| crystal | case | method | remark | result |
|---|---|---|---|---|
| wurtzite AlN | Li–Mg defect pair (Li_Al–Mg_Al), charge -1, spin 1, about Cs symmetry, nucleus: Mg with 4 N at 2.01 to 2.05 Å, part of the defect, 2.02 Å from the atom with the most spin | PBEsol on HSE06 geometries | - | ²⁵Mg quadrupolar coupling constant CQ 5.93 MHz; net unpaired spin inside the atomic Voronoi polyhedron 0.005 electrons |
| Ga solute atom at the [001] symmetric tilt Σ5 (310) grain boundary in face-centred cubic Al | 1 solute atom per 1.01 nm² | r2SCAN | this method missed its lab check | segregation energy at the preferred site with respect to the substitutional position in bulk Al (negative = exothermic) -0.26 eV |
| amorphous SiO2 with 4.1 OH per nm² | Mg atom (bonded to 6 C, and to 2 O of the surface) of intact adsorbed MgCp2, coverage 0.69 per nm² | r2SCAN ΔSCF on r2SCAN+rVV10 geometries | not checked against measurements; one small patch, and a learned potential made the glass; the surface is metastable, as it has a lower form; partly dissociated, with a bond stretched by over 18% | ΔBE of Mg 2p3/2 vs. 10-fold C-coordinated Mg in gas-phase Mg(C5H5)2 -0.40 eV; initial-state part of the Mg 2p3/2 shift (relative to Mg bonded to 10 C in gaseous MgCp2) 0.26 eV |
| gas-phase abstraction Ru(cod)(CO)3 + CH3 → Ru(cyclo[CH2CH2CHCHCH2CHCHCH])(CO)3 + CH4 | cod: 1,5-cyclooctadiene | PW6B95-D3(BJ)//ωB97X-D3(BJ) | the same calculation in ωB97M-V missed its lab check on activation energies | enthalpy of activation at 298 K (doublet pathway, from separated reactants) 20.0 kJ/mol |